First-principles data

a-GaZnO (Ga:Zn = 1:1), O atom (neighbours Ga at 1.90 Å (which has 4 O), Zn at 1.95 Å (5 O), Zn at 1.96 Å (4 O); 2.51 Å from the defect) at interstitial H (charge -1; as H on metal; nearest metals Zn at 1.6 Å, Ga at 1.8 Å, Zn at 2.4 Å, Ga at 3.0 Å and Zn at 3.1 Å) | r2SCAN (remark: such values missed their lab check; a learned potential made the glass; usually not the lowest form at this charge) | ¹⁷O C_Q: 4.30 MHz | electric field gradient asymmetry parameter: 0.21
a-In–Ga–Zn–O with cation ratio In:Ga:Zn = 2:1:1, O atom (bonded to 4 In at 2.14 to 2.58 Å), quenched, defect-free, sample ID 8 | HSE06 on r2SCAN geometries (remark: such values missed their lab check; a learned potential made the glass) | ¹⁷O C_Q: 2.24 MHz
a-In–Ga–Zn–O with cation ratio In:Ga:Zn = 2:3:1, O atom (bonded to 2 In and 1 Ga; 3.51 Å from the defect) at interstitial H (charge -1; as a hydroxyl; nearest metals Ga at 2.5 Å, In at 2.6 Å, In at 2.7 Å, In at 3.0 Å and In at 3.2 Å) | LAK on r2SCAN geometries (remark: such values missed their lab check; a learned potential made the glass; it may ionize in a larger cell; metals trap two of the electrons, and in HSE06 such forms are almost never as stable as charge +1) | ¹⁷O C_Q: 4.95 MHz
a-GaZnO (Ga:Zn = 5:1), O atom (bonded to 3 Ga; 2.87 Å from the defect) (the lower in coupling of 2 such) at an O vacancy holding one H (charge +1; as H on metal; the missing O was bonded to 3 Ga and 1 Zn; nearest metals Ga at 1.7 Å, Ga at 2.1 Å, Ga at 2.3 Å, Zn at 2.8 Å and Ga at 3.5 Å) | HSE06 on r2SCAN geometries (remark: such values missed their lab check; a learned potential made the glass) | ¹⁷O C_Q: 5.66 MHz
a-InZnO (In:Zn = 1:5), O atom (bonded to 1 In and 3 Zn; 3.95 Å from the defect) at an O vacancy (charge 0; the missing O was bonded to 2 In and 2 Zn; nearest metals Zn at 1.7 Å, In at 1.9 Å, In at 2.3 Å, Zn at 2.3 Å and Zn at 2.9 Å) | r2SCAN (remark: such values missed their lab check; a learned potential made the glass; it may ionize in a larger cell) | ¹⁷O C_Q: 3.07 MHz | electric field gradient asymmetry parameter: 0.86
a-InZnO (In:Zn = 1:1), O atom (bonded to 4 In at 2.13 to 2.32 Å), quenched, defect-free, sample ID 7 | HSE06 on r2SCAN geometries (remark: such values missed their lab check; a learned potential made the glass) | ¹⁷O C_Q: -3.24 MHz
amorphous Ga₂O₃, O atom (bonded to 3 Ga; 2.70 Å from the defect) at an O vacancy holding one H (charge +1; as H on metal; the missing O was bonded to 3 Ga; nearest metals Ga at 1.9 Å, Ga at 2.0 Å, Ga at 2.4 Å, Ga at 2.8 Å and Ga at 3.6 Å) | LAK on r2SCAN geometries (remark: such values missed their lab check; a learned potential made the glass) | ¹⁷O C_Q: 5.73 MHz
a-InGaO (In:Ga = 1:5), O atom (bonded to 3 Ga at 1.83 to 2.04 Å) (the lower in coupling of 2 such), quenched, defect-free, sample ID 3 | r2SCAN (remark: such values missed their lab check; a learned potential made the glass) | ¹⁷O C_Q: 5.50 MHz | electric field gradient asymmetry parameter: 0.23
amorphous InGaZnO₄, O atom (bonded to 1 In, 1 Ga and 1 Zn; 3.07 Å from the defect) at an O vacancy with one H 2.2 Å away (charge -1; as H on metal; the missing O was bonded to 1 Ga and 2 Zn; the metals nearest to the vacant site are Zn at 1.6 Å, Ga at 1.7 Å, Zn at 1.7 Å, Zn at 2.7 Å and Zn at 3.3 Å) | HSE06 on r2SCAN geometries (remark: such values missed their lab check; a learned potential made the glass; it may ionize in a larger cell; metals trap two of the electrons, and in HSE06 such forms are almost never as stable as charge +1) | ¹⁷O C_Q: 5.40 MHz
a-GaZnO (Ga:Zn = 2:1), O atom (bonded to 2 Ga and 1 Zn; 1.63 Å from the defect) at an O vacancy with one H 3.4 Å away (charge +1; as H on metal; the missing O was bonded to 2 Ga and 1 Zn; the metals nearest to the vacant site are Ga at 1.7 Å, Ga at 2.0 Å, Zn at 2.1 Å, Ga at 3.3 Å and Zn at 3.4 Å) | LAK on r2SCAN geometries (remark: such values missed their lab check; a learned potential made the glass) | ¹⁷O C_Q: 5.46 MHz
a-InGaO (In:Ga = 3:1), O atom (bonded to 2 In and 1 Ga at 1.84 to 2.21 Å), quenched, defect-free, sample ID 5 | HSE06 on r2SCAN geometries (remark: such values missed their lab check; a learned potential made the glass) | ¹⁷O C_Q: 4.28 MHz
a-In–Ga–Zn–O with cation ratio In:Ga:Zn = 3:1:1, O atom (bonded to 3 In and 1 Zn at 2.03 to 2.24 Å), quenched, defect-free, sample ID 7 | HSE06 on r2SCAN geometries (remark: such values missed their lab check; a learned potential made the glass) | ¹⁷O C_Q: 2.35 MHz